Task: estimate the HSE result for the vacancy-Nb pair ($\mathrm{Vac_{Hf}}$–$\mathrm{Nb_{Hf}}$) in monoclinic hafnia in #14 (remark: Nb_Hf–v_Hf(-4) may not be converged; Nb_Hf–v_Hf(-5) may not be converged; Nb_Hf–v_Hf can rearrange into a lower defect; at or just beyond a band edge in HSE06).
Answer: (-4/-5) level relative to the valence band maximum 5.72 eV and (-4/-5) level's depth below the conduction band minimum -0.03 eV

Q: What does HSE give for Gd replacing Hf ($\mathrm{Gd_{Hf}}$) in monoclinic HfSe$_3$Tl$_2$ in #11 (remark: 4f levels left out)?
A: The (0/-1) level relative to the valence band maximum is 0.00 eV and the (0/-1) level's depth below the conduction band minimum is 1.02 eV.

Q: What does r²SCAN give for monoclinic AsGe$_2$P$_3$Zn$_2$(11$\bar{1}$) surface in #5 (top layer ZnGeAsP, then ZnGeP$_2$, from the bulk band edges)?
A: The CBM depth below vacuum is 4.01 eV.

Q: What does r²SCAN with HSE06 band edges give for Li replacing Sr ($\mathrm{Li_{Sr}}$) in orthorhombic strontium zinc oxide (SrZnO$_2$) in #62 (in the growth that favours it most) (remark: further charges may be stable)?
A: The formation energy E$_f$ of the defect with charge +1 for a Fermi level at the top of the valence band is 2.08 eV and the formation energy E$_f$ of the defect with charge -1 for a Fermi level at the top of the valence band is 2.76 eV.